{"formula": "orthorhombic Ba2SiO4", "sg": "Pnma", "case": "Sc incorporated on the Ba sublattice (Sc_Ba) (20-fold site), 1 of 8 replaced", "xc": "r2SCAN meta-GGA", "lattice constant a [Å]": 7.521, "lattice constant b [Å]": 5.711, "lattice constant c [Å]": 10.52, "mean distance from the doped site to its nearest neighbour [Å]": 2.027, "change in volume per atom [%]": 0.961}
{"formula": "GaAl6BN8", "sg": "F-43m", "xc": "r2SCAN meta-GGA", "lattice constant a [Å]": 8.610}
{"formula": "neptunium phosphide (NpP)", "sg": "Fm-3m", "case": "Hf incorporated on the Np sublattice (Hf_Np), 1 of 16 replaced", "xc": "DFT (PBEsol)", "lattice constant a [Å]": 5.494, "mean distance from the doped site to its 6 nearest neighbours [Å]": 2.685, "change in volume per atom [%]": -1.470}
{"formula": "Sc4Pd2AgGa intermetallic", "sg": "R-3m", "xc": "r2SCAN meta-GGA", "lattice constant a [Å]": 4.719, "lattice constant c [Å]": 23.24}